DFT results

Task: estimate the transition-state theory on HSE06-D3(BJ)//r2SCAN+rVV10 result for the reaction O-[C4H12NSi]* + HfCl4 → O-HfCl3* + [C4H12NSi]Cl at a full inhibitor layer of bis(dimethylamino)dimethylsilane (bound by SiMe2(NMe2)2 + H* → SiC4H12N* + C2H7N; 2.0 per nm²) on β-Si₃N₄(0001) surface terminated with 6.0 OH nm⁻² and 6.0 NH nm⁻² (A = 1.50 nm², P = 10 Pa) (remark: not checked against measurements; the slab has a lower form; with estimated vibrations).
Answer: log10 of the net rate per site in s⁻¹, ignoring competing reactions (150 °C) -18.4, log10 of the net rate per site in s⁻¹, ignoring competing reactions (250 °C) -15.1 and log10 of the net rate per site in s⁻¹, ignoring competing reactions (350 °C) -12.8

Task: estimate the transition-state theory on rev-vdW-DF2//r2SCAN+rVV10 result for the reaction imidazole → C3H3N2* + H* (by C-H scission) on clean Mo(110) surface (A = 1.12 nm², P = 10 Pa) (remark: this method missed its lab check on sticking probabilities; an upper limit; no saddle was found).
Answer: log10 of the net rate per site in s⁻¹, ignoring competing reactions (150 °C) 4.5, log10 of the net rate per site in s⁻¹, ignoring competing reactions (250 °C) 4.4, log10 of the net rate per site in s⁻¹, ignoring competing reactions (350 °C) 4.4 and log10 of the net rate per site in s⁻¹, ignoring competing reactions (450 °C) 4.4

Task: estimate the transition-state theory on rev-vdW-DF2//r2SCAN+rVV10 result for the reaction [C4H9O3P]H* + RuCp2 → [C4H9O3P]Ru(C5H5)* + CpH (RuCp2 = bis(cyclopentadienyl)ruthenium) at a full inhibitor layer of butylphosphonic acid (bound by BuPO3H2 + OH* → PC4H10O3* + H2O; 0.7 per nm²) on methylated amorphous SiO2 (a model of SiOCH), with 2.8 Si-CH3 and 1.4 OH per nm² (1.45 nm² cell, gas at 10 Pa) (remark: not checked against measurements; one patch of a glass that a learned potential made; the slab may have a lower form; with estimated vibrations).
Answer: log10 of the net rate per site in s⁻¹, ignoring competing reactions (150 °C) -16.5, log10 of the net rate per site in s⁻¹, ignoring competing reactions (250 °C) -13.4 and log10 of the net rate per site in s⁻¹, ignoring competing reactions (350 °C) -11.3

Task: estimate the transition-state theory on optB88-vdW//r2SCAN+rVV10 result for the reaction Hf(NMe2)4 → C8H23HfN4* + H* (by C-H scission; Hf(NMe2)4 = tetrakis(dimethylamido)hafnium) at a full inhibitor layer of 3-hexyne (bound by hexyne → C6H9* + ½ H2; 3.2 per nm²) on clean Ru(0001) surface (A = 1.57 nm², P = 10 Pa) (remark: not checked against measurements; a product has no bond to the surface, and might desorb; assumes that the H is carried off; with estimated vibrations).
Answer: log10 of the net rate per site in s⁻¹, ignoring competing reactions (150 °C) -16.8, log10 of the net rate per site in s⁻¹, ignoring competing reactions (250 °C) -14.8 and log10 of the net rate per site in s⁻¹, ignoring competing reactions (350 °C) -13.5

Q: What does transition-state theory on r2SCAN+rVV10 give for the reaction Hf(MeCp)2Me(OMe) → Hf(MeCp)2(OMe)* + Me* (Hf(MeCp)2Me(OMe) = methoxo(methyl)bis(methylcyclopentadienyl)hafnium) at a full inhibitor layer of 3-hexyne (bound by hexyne → C6H9* + ½ H2; 2.7 per nm²) on clean Cu(111) surface (A = 1.48 nm², P = 10 Pa) (remark: not checked against measurements; a product has no bond to the surface, and might desorb; an unconfirmed saddle; the inhibitors move aside, over an unknown barrier; with estimated vibrations)?
A: The log10 of the net rate per site in s⁻¹, ignoring competing reactions (150 °C) is -29.2, the log10 of the net rate per site in s⁻¹, ignoring competing reactions (250 °C) is -24.3 and the log10 of the net rate per site in s⁻¹, ignoring competing reactions (350 °C) is -21.3.

Task: estimate the transition-state theory on r2SCAN+rVV10 result for the reaction O-H* + AlMe3 → O-AlMe2* + CH4 (AlMe3 = trimethylaluminium) at a full inhibitor layer of aniline (bound by aniline + OH* → C6H6N* + H2O; 4.5 per nm²) on a-Al₂O₃ slab with 7.2 surface OH per nm² (A = 1.11 nm², P = 10 Pa) (remark: not checked against measurements; one patch of a glass that a learned potential made; the slab has a lower form; with estimated vibrations).
Answer: log10 of the net rate per site in s⁻¹, ignoring competing reactions (150 °C) -10.4, log10 of the net rate per site in s⁻¹, ignoring competing reactions (250 °C) -9.1 and log10 of the net rate per site in s⁻¹, ignoring competing reactions (350 °C) -8.2

Task: estimate the transition-state theory on ωB97M-V//r2SCAN+rVV10 result for the reaction [C2H5O]* + HfCp(NMe2)3 → NMe2* + [C2H5O]Hf(C5H5)(NMe2)2 (HfCp(NMe2)3 = (cyclopentadienyl)tris(dimethylamido)hafnium) at a full inhibitor layer of ethanol (bound by EtOH + OH* → C2H5O* + H2O; 5.9 per nm²) on a-HfO₂ slab with 6.7 surface OH per nm² (A = 1.19 nm², P = 10 Pa) (remark: not checked against measurements; a higher saddle may lie on the way; from a constrained structure, not a true saddle; in the adsorbed product the ligand only bridges to the surface; one patch of a glass that a learned potential made; the constraint may raise the top; with estimated vibrations).
Answer: log10 of the net rate per site in s⁻¹, ignoring competing reactions (150 °C) -34.5, log10 of the net rate per site in s⁻¹, ignoring competing reactions (250 °C) -29.3 and log10 of the net rate per site in s⁻¹, ignoring competing reactions (350 °C) -25.7

Q: What does transition-state theory on r2SCAN+rVV10 give for the reaction MoOCl4 → MoOCl3* + Cl* at a full inhibitor layer of 3-hexyne (bound by hexyne → C6H9* + ½ H2; 3.4 per nm²) on bare W(110) (1.48 nm² cell, gas at 10 Pa) (remark: not checked against measurements; a product has no bond to the surface, and might desorb; each molecule is taken to wait as the bound ion; its electronic state is in doubt; the adsorbed precursor is ionized, so this holds only at about one per cell; the product can fall back, so it assumes a further step that takes 1 s; with estimated vibrations)?
A: The log10 of the net rate per site in s⁻¹, ignoring competing reactions (250 °C) is -3.0, the log10 of the net rate per site in s⁻¹, ignoring competing reactions (400 °C) is -3.2 and the log10 of the net rate per site in s⁻¹, ignoring competing reactions (550 °C) is -5.1.